compound & symmetry & system & functional & remark & result \\
\hline
Sn$_3$MoO$_6$ & #7 & - & r2SCAN+rVV10 & - & density 6.68 g/cm³; cohesive energy 5.14 eV/atom; states at Fermi level 0.086 per eV per atom \\
V5O6 & P-1 & - & r2SCAN meta-GGA & - & largest atomic moment 1.96 μB; magnetisation 0.00 T; lead of parallel spins over the best other order -274 meV per magnetic atom \\
Fe$_4$GeO$_8$ & #187 & - & r2SCAN+U & - & net magnetic moment 0.0 μB/atom \\
Zr$_2$AgSi & #2 & - & r2SCAN meta-GGA & - & net magnetic moment 0.0 μB/atom \\
LaNi$_6$Si$_4$ & #187 & - & r2SCAN meta-GGA & - & bulk modulus 175 GPa \\
GaTi2SiN5 & C2/c & - & r2SCAN meta-GGA & - & density 4.63 g/cm³; energy above competing phases 94 meV/atom \\
CoMn2S3 & Immm & - & r2SCAN+rVV10 & - & formation energy -0.8 eV/atom \\
NiHf$_2$O$_6$ & #139 & - & r2SCAN+U & the magnetic order is undecided & largest atomic moment 1.90 μB; magnetisation 0.27 T; size of the spin polarisation at Fermi level 82 %; lead of parallel spins over the best other order 0.0 meV per magnetic atom \\
K$_5$HfO$_3$N & #61 & - & r2SCAN+rVV10 & - & volume 21 Å³/atom \\
P2O2Te & P1 & - & r2SCAN+rVV10 & - & formation energy -1.1 eV/atom \\
NaGaSn7 & P3m1 & - & r2SCAN+rVV10 & - & volume 31 Å³/atom \\
HgGa$_6$SiAs$_8$ & #216 & - & r2SCAN+rVV10 & - & net magnetic moment 0.0 μB/atom \\
Sn$_4$C & #63 & - & r2SCAN meta-GGA & - & net magnetic moment 0.0 μB/atom \\
Zr$_2$Fe$_5$SnB$_2$ & #127 & - & r2SCAN meta-GGA & - & shear modulus 64 GPa; Young's modulus 168 GPa \\
Ba$_3$V$_2$O$_7$ & #14 & - & r2SCAN meta-GGA & the magnetic order is undecided & net magnetic moment 0.2 μB/atom \\
Bi2Zn2Mn3In4Te8 & Pmm2 & - & r2SCAN+rVV10 & - & gain of a non-collinear order over the lowest collinear one 3.0 meV per magnetic atom; gain of a non-collinear order with the crystal held 3.1 meV per magnetic atom; gain of a non-coplanar order over the lowest flat or collinear one 0.0 meV per magnetic atom; gain of the lowest order found, collinear or not, over the try's own 3.0 meV per magnetic atom; angle between the nearest spins that lie on no one line 107 °; net moment per magnetic atom with spins free to turn 0.31 μB \\
Mn$_3$CrSe$_6$ & #148 & - & r2SCAN meta-GGA & - & net magnetic moment 1.5 μB/atom \\
FePt$_2$Cr$_2$Te$_4$ & #156 & - & r2SCAN meta-GGA & - & formation energy -0.3 eV/atom \\
KTiCd$_5$ & #156 & - & r2SCAN meta-GGA & - & volume 24 Å³/atom \\
YCoAl4 & Pmma & - & r2SCAN meta-GGA & - & volume 17 Å³/atom \\
WAl$_2$As$_4$ & #31 & - & r2SCAN+rVV10 & - & volume 21 Å³/atom \\
TiTeF$_8$ & #29 & - & r2SCAN+rVV10 & - & density 3.71 g/cm³; energy above competing phases 4 meV/atom; cohesive energy 4.41 eV/atom \\
Ac$_6$OsO$_{12}$ & #148 & - & r2SCAN meta-GGA & the magnetic order is undecided & largest atomic moment 0.91 μB; magnetisation 0.07 T; lead of parallel spins over the best other order 0.0 meV per magnetic atom \\
Sr$_4$Y$_2$(Se$_2$)(P$_2$Se$_6$)Se$_4$ & #2 & - & r2SCAN meta-GGA & - & calculated least direct gap 1.66 eV \\
SrInAlO$_4$ & #62 & - & r2SCAN+rVV10 & - & calculated least direct gap 3.19 eV \\
SrHf$_2$H$_6$ & #129 & - & r2SCAN meta-GGA & - & volume 10 Å³/atom \\
RuScAg$_2$O$_5$ & P$\bar{1}$ & - & r2SCAN meta-GGA & - & calculated least direct gap 0.36 eV \\
TiRu$_2$O$_6$ & #12 & - & r2SCAN meta-GGA & - & formation energy -1.8 eV/atom \\
TlSbS$_2$ & #166 & (10$\bar{1}$7) face & r2SCAN+rVV10 & - & surface energy 0.3 J/m2 \\
Sc$_2$Mn$_3$Co & #63 & double counting: fixed, bands: pbesol, kelvin: 600 & PBEsol+DMFT at 600 K with a fixed double counting & - & magnetic ions' share of the states at the poorer edge of the gap by DMFT, taken as 0 if there is no gap or a wide band sets it 0.00 % \\
CoPdZrO6 & P21 & - & r2SCAN+U & the magnetic order is undecided & net magnetic moment 0.1 μB/atom \\
MgNi$_4$Al$_6$SiO$_{16}$ & #122 & - & r2SCAN meta-GGA & - & formation energy -2.7 eV/atom \\